| crystal | space group | case | theory | remark | result | experiment |
|---|---|---|---|---|---|---|
| V4RhAu3 | I4/mmm | - | SevenNet-0 (machine-learned potential) | - | lowest Γ-point phonon frequency excluding acoustic modes (imaginary reported as negative) -113.5 cm-1 | - |
| tetragonal BaIn$_{2}$Ga$_{2}$ | I4/mmm, #139 | - | PBEsol | - | lowest Γ-point phonon frequency excluding acoustic modes (imaginary reported as negative) 48.52 cm-1 | - |
| Cs2NaLuF6 | Fm-3m | - | r²SCAN | - | lowest Γ-point phonon frequency excluding acoustic modes (imaginary reported as negative) 73.16 cm-1; average ε$_{∞}$ 2.247; n$_{∞}$ (orientational average) 1.499; linear birefringence (e-ray index minus o-ray index) 0.000 | - |
| rhombohedral Hg$_{4}$S$_{2}$SeTe | R3m, #160 | - | Stillinger-Weber (force field) | - | lowest Γ-point phonon frequency excluding acoustic modes (imaginary reported as negative) 30.70 cm-1 | - |
| orthorhombic TiVCSi | Pmm2, #25 | - | PET-MAD-S 1.6 (machine-learned potential) | - | lowest Γ-point phonon frequency excluding acoustic modes (imaginary reported as negative) 118.5 cm-1 | - |
| tetragonal PdCuAsO | P4/nmm, #129 | - | HSE06 | - | lowest Γ-point phonon frequency excluding acoustic modes (imaginary reported as negative) 15.92 cm-1 | - |
| monoclinic TaInSeCl$_{4}$ | C2, #5 | - | r²SCAN | - | lowest Γ-point phonon frequency excluding acoustic modes (imaginary reported as negative) 24.14 cm-1; average ε$_{∞}$ 4.495; n$_{∞}$ (orientational average) 2.120 | - |
| Ruddlesden-Popper barium orthostannate | - | +1.5% shear strain between [001] and [100] | rigid-ion Morse (force field) | - | lowest Γ-point phonon frequency excluding acoustic modes (imaginary reported as negative) 86.58 cm-1 | - |
| orthorhombic Cd$_{2}$PbSe$_{2}$S$_{2}$ | Fmm2, #42 | - | r²SCAN | - | lowest Γ-point phonon frequency excluding acoustic modes (imaginary reported as negative) 53.24 cm-1 | - |
| TiPt2Se3Te3 | P3m1 | on the lattice of HfPt2Se3Te3 | r2SCAN+D3(BJ) | - | lowest Γ-point phonon frequency excluding acoustic modes (imaginary reported as negative) 22.00 cm-1 | - |
| Pd3SnSe5 | R3 | - | PBEsol | - | lowest Γ-point phonon frequency excluding acoustic modes (imaginary reported as negative) 83.14 cm-1 | - |
| orthorhombic In$_{6}$P$_{5}$Sb | C222, #21 | - | PBEsol | - | lowest Γ-point phonon frequency excluding acoustic modes (imaginary reported as negative) 49.13 cm-1; average κ$_{L}$ at room temperature 16.30 W m-1 K-1; orientation-averaged phonon thermal conductivity at room temperature for isotopically pure material 16.36 W m-1 K-1 | - |
| tetragonal MnFe$_{2}$Pt$_{3}$ | P4/mmm, #123 | - | PET-OMat-S (machine-learned potential) | not the ground state | lowest Γ-point phonon frequency excluding acoustic modes (imaginary reported as negative) 72.86 cm-1 | - |
| BaPdGe3 | I4mm | -2% uniaxial strain along [110] | SevenNet-l3i5 (machine-learned potential) | - | lowest Γ-point phonon frequency excluding acoustic modes (imaginary reported as negative) 59.74 cm-1 | - |
| TiFeCoSi | F-43m | +1.5% biaxial strain in the (001) plane, other dimensions held | PBEsol | - | lowest Γ-point phonon frequency excluding acoustic modes (imaginary reported as negative) 226.2 cm-1 | - |
| tetragonal LaAgSb$_{2}$ | P4/nmm, #129 | - | r²SCAN | - | lowest Γ-point phonon frequency excluding acoustic modes (imaginary reported as negative) 40.15 cm-1 | - |
| tetragonal MnSiAl | P4$_{2}$/mmc, #131 | - | r²SCAN | doubtful | lowest Γ-point phonon frequency excluding acoustic modes (imaginary reported as negative) 68.99 cm-1 | - |
| monoclinic In$_{2}$Ga$_{2}$PSb$_{3}$ | Cm, #8 | at 6 GPa | PBEsol | - | lowest Γ-point phonon frequency excluding acoustic modes (imaginary reported as negative) 22.93 cm-1 | - |
| triclinic Zn$_{5}$CdS$_{2}$Se$_{4}$ | P1, #1 | - | Stillinger-Weber (force field) | - | lowest Γ-point phonon frequency excluding acoustic modes (imaginary reported as negative) 82.81 cm-1 | - |
| tetragonal WCu$_{2}$Ni | I4/mmm, #139 | - | HISS | - | lowest Γ-point phonon frequency excluding acoustic modes (imaginary reported as negative) 141.6 cm-1 | - |
| hexagonal TiAgZn | P$\bar{6}$m2, #187 | - | r²SCAN | - | lowest Γ-point phonon frequency excluding acoustic modes (imaginary reported as negative) 52.48 cm-1 | - |
| rhombohedral LaHCl$_{2}$ | R3m, #160 | - | r2SCAN+D3(BJ) | - | lowest Γ-point phonon frequency excluding acoustic modes (imaginary reported as negative) 149.2 cm-1 | - |
| cubic carbon | Fd$\bar{3}$m, #227 | +1.12% shear strain between [001] and [110] | r²SCAN | - | lowest Γ-point phonon frequency excluding acoustic modes (imaginary reported as negative) 1309 cm-1; average ε$_{∞}$ 5.781; n$_{∞}$ (orientational average) 2.404 | unstrained C (diamond, Fd-3m): electronic permittivity 5.7 (from n squared), refractive index 2.38 (295 K, at 3 GHz) |
| trigonal Sn$_{2}$ZrS$_{3}$Se$_{3}$ | P3m1, #156 | at 1 GPa | rVV10 | - | lowest Γ-point phonon frequency excluding acoustic modes (imaginary reported as negative) 23.15 cm-1 | - |
| trigonal GaAl$_{2}$N$_{3}$ | P31m, #157 | - | PBEsol | - | lowest Γ-point phonon frequency excluding acoustic modes (imaginary reported as negative) 189.3 cm-1; average κ$_{L}$ at room temperature 118.3 W m-1 K-1; lattice thermal conductivity perpendicular to the c axis at room temperature 123.7 W m-1 K-1; κ$_{ph}$ ∥ c at room temperature 107.6 W m-1 K-1; orientation-averaged phonon thermal conductivity at room temperature for isotopically pure material 122.8 W m-1 K-1 | - |
| rhombohedral Al$_{4}$BAs$_{3}$Sb$_{2}$ | R3m, #160 | at 1 GPa | r²SCAN | - | lowest Γ-point phonon frequency excluding acoustic modes (imaginary reported as negative) 42.61 cm-1 | - |
| cubic rhenium trioxide | - | at 3 GPa | HSE06 | - | lowest Γ-point phonon frequency excluding acoustic modes (imaginary reported as negative) 383.3 cm-1 | - |
| rhombohedral Na$_{2}$CdSnCl$_{6}$ | R3, #146 | - | PET-MAD-S 1.6 (machine-learned potential) | - | lowest Γ-point phonon frequency excluding acoustic modes (imaginary reported as negative) 68.14 cm-1 | - |
| rhombohedral AgI$_{3}$ | R$\bar{3}$m, #166 | - | PBEsol | - | lowest Γ-point phonon frequency excluding acoustic modes (imaginary reported as negative) 36.82 cm-1 | - |
| orthorhombic Cu$_{2}$HgTe$_{2}$ | Pmmn, #59 | - | r²SCAN | - | lowest Γ-point phonon frequency excluding acoustic modes (imaginary reported as negative) 29.26 cm-1 | - |
| tetragonal NaBVO$_{4}$ | I$\bar{4}$, #82 | - | HSE06 | - | lowest Γ-point phonon frequency excluding acoustic modes (imaginary reported as negative) 131.3 cm-1 | - |
| orthorhombic SrLuAuSTe$_{2}$ | Cmcm, #63 | - | PBEsol | - | lowest Γ-point phonon frequency excluding acoustic modes (imaginary reported as negative) 17.68 cm-1 | - |